Simulation summary

## Cd2BeO3 in Cmc21
G0W0 from r²SCAN, before the exciton results
calculated G0W0 band gap without excitonic effects: 2.39 eV

## calcium-ferrite-type CaGa2O4 in Pnma
G0W0 from r²SCAN, before the exciton results
calculated G0W0 band gap without excitonic effects: 5.70 eV

## Mg3V2O8 in Cmce
G0W0 from r²SCAN, before the exciton results
calculated G0W0 band gap without excitonic effects: 5.87 eV

## Ca3Sn2O7 in Cmc21
G0W0 from r²SCAN, before the exciton results
calculated G0W0 band gap without excitonic effects: 5.07 eV

## C40 chromium disilicide in P6222
G0W0 from r²SCAN, before the exciton results
calculated G0W0 band gap without excitonic effects: 0.53 eV

## h-yttrium indium oxide
G0W0 from r²SCAN, before the exciton results
calculated G0W0 band gap without excitonic effects: 4.00 eV

## Ba2NF in R-3m
G0W0 from r²SCAN, before the exciton results
calculated G0W0 band gap without excitonic effects: 2.15 eV

## ZnGa2SiAs4 in I-42m
G0W0 from r²SCAN, before the exciton results
calculated G0W0 band gap without excitonic effects: 1.80 eV

## praseodymium stannate in Fd-3m
G0W0 from r²SCAN, before the exciton results
remark: 4f levels left out
calculated G0W0 band gap without excitonic effects: 4.92 eV

## In2Ti2O7 in C2/m
G0W0 from r²SCAN, before the exciton results
calculated G0W0 band gap without excitonic effects: 5.22 eV

## Hf2N2S in P-3m1
G0W0 from r²SCAN, before the exciton results
calculated G0W0 band gap without excitonic effects: 1.90 eV

## barium indate in Ima2
G0W0 from r²SCAN, before the exciton results
calculated G0W0 band gap without excitonic effects: 2.57 eV

## BaHf(BO3)2 in R-3c
G0W0 from r²SCAN, before the exciton results
calculated G0W0 band gap without excitonic effects: 7.75 eV

## Ba3Sr4O7 in R-3m
G0W0 from r²SCAN, before the exciton results
calculated G0W0 band gap without excitonic effects: 4.73 eV

## scheelite-type calcium tungstate
G0W0 from r²SCAN, before the exciton results
calculated G0W0 band gap without excitonic effects: 6.74 eV

## double perovskite barium magnesium tungstate
G0W0 from r²SCAN, before the exciton results
calculated G0W0 band gap without excitonic effects: 4.87 eV

## NaMgBO3 in C2/c
G0W0 from r²SCAN, before the exciton results
calculated G0W0 band gap without excitonic effects: 7.40 eV

## potassium tetraperoxotantalate in I-42m
G0W0 from r²SCAN, before the exciton results
calculated G0W0 band gap without excitonic effects: 6.95 eV

## BABF in P-62c
G0W0 from r²SCAN, before the exciton results
calculated G0W0 band gap without excitonic effects: 10.09 eV

## barium pyrovanadate in P-1
G0W0 from r²SCAN, before the exciton results
calculated G0W0 band gap without excitonic effects: 6.05 eV

## BaCdO2 in Pnma
G0W0 from r²SCAN, before the exciton results
calculated G0W0 band gap without excitonic effects: 2.47 eV

## BaTm2O4 in Pnma
G0W0 from r²SCAN, before the exciton results
remark: 4f levels left out
calculated G0W0 band gap without excitonic effects: 5.53 eV

## BaInAlTe4 in I222
G0W0 from r²SCAN, before the exciton results
calculated G0W0 band gap without excitonic effects: 2.34 eV

## rankinite (tricalcium disilicate)
G0W0 from r²SCAN, before the exciton results
calculated G0W0 band gap without excitonic effects: 7.42 eV